Simulation summary

## gaseous TaMe3
PBE0-D3(BJ) results
remark: a ground state's spin is unsure
shortest center-to-ligand Ta-C distance: 2.103 Å
longest Ta–C distance from central atom to ligand: 2.116 Å
q_IAO of the central Ta: 1.01 e
Q_Bader of the central Ta: 1.55 e

## gaseous TaH3Cp2
PBE0-D3(BJ) results
d_min(Ta-C), centre to ligand: 2.372 Å
longest Ta–C distance, centre to ligand: 2.39 Å
d_min(Ta-H), centre to ligand: 1.741 Å
longest Ta–H distance, centre to ligand: 1.755 Å
q_IAO(Ta) of the central atom: 0.73 e
Bader partial charge on the central tantalum atom: 1.89 e